Simulation summary

1. am-In2O3, O atom (bonded to 4 In; 3.36 Å from the defect) at an O vacancy (charge +2; the missing O was bonded to 4 In; nearest metals In at 2.4 Å, In at 2.4 Å, In at 2.4 Å, In at 2.5 Å and In at 3.1 Å): DFT-r2SCAN (remark: such values missed their lab check; a learned potential made the glass) C_Q(¹⁷O) 2.30 MHz, electric-field-gradient (EFG) asymmetry η 0.06
2. Si [P63/mmc, hexagonal], Li_i at the I3 (T2) stacking fault on (0001), charge +1: r²SCAN (VASP) (remark: not checked against measurements) energy of segregation to the preferred site within or next to the fault (negative when segregation is favored) 0.015 eV
3. WC [P-6m2, hexagonal], WC-type structure, under a constant hydrostatic pressure of 8 GPa, in tension along [2-1-10], other stresses relaxed, stress and strain counted from the hydrostatic state: RPBE true stress at 15% elongation 57.4 GPa, true stress at 17.5% elongation 61.5 GPa, true stress at 20% elongation 64.3 GPa, true stress at 22.5% elongation 65.3 GPa, true stress at 25% elongation 64.9 GPa
4. SiH2CH3 adsorbed on Ni/Si-terminated NiSi(111) precovered with 2.6 Si per nm², 1.16 nm² cell: RPBE//rev-vdW-DF2 (remark: the same calculation in rev-vdW-DF2 missed its lab check on clean surfaces) formation energy (gas-phase references: CH4, SiH4, H2) 0.05 eV, adsorption energy difference from the bare surface (positive if weaker) 0.20 eV
5. sp²-bonded amorphous BN, reaction B-N + HBr → B-Br + H-N of one molecule with one B-N bond, at one 1.44 Å bond picked as typical, with the attacked B bonded to 3 N, and the leaving N to 3 B at angles of 110° and 119° to the bond: r²SCAN+rVV10 (remark: this method missed its lab check on reaction energies; the glass is a bond-switching model) ΔrE relative to the infinitely separated molecule and glass, negative if exoergic 1.68 eV
6. NF3 adsorbed on fluorinated β-Ga2O3(010), with 2.9 terminal F and 8.7 bridging F per nm², coverage 0.73 per nm², intact: RPBE-D3//r²SCAN+rVV10 (remark: not checked against measurements; the surface is metastable, as it has a lower form) adsorption energy, defined as E(adsorbate/surface) − E(surface) − E(free adsorbate) -0.10 eV
7. gas-phase ion-pair formation e⁻ + MgCp(NEt2) → MgCp⁻ + NEt2⁺ (rearranged) + e⁻: B2GP-PLYP-D3(BJ)//ωB97X-D3(BJ) (remark: not checked against measurements) Eth (thermochemical, 0 K) 7.17 eV
8. cleavage of fluorine from surface-bound SiF2N(CH3)2, with SiFN(CH3)2 and F both staying adsorbed, on Mo5Si3(110) terminated by silicon: rev-vdW-DF2 stretched Si-F bond length in the TS geometry (bond breaking) 1.78 angstrom, modulus of the imaginary harmonic frequency of the transition structure on a rigid slab 82 cm⁻¹, Bader charge on the adsorbate in the transition state (net) -0.42 e, ΔE_ZPE‡ for the forward reaction -0.06 eV